Computed values

[r2SCAN+D3(BJ)] MgZn3Te4 in P-43m (remark: doubtful: it includes the strain energy of another functional's geometry): ΔE_mix vs. F-43m ZnTe and F-43m MgTe = 15.55 meV atom⁻¹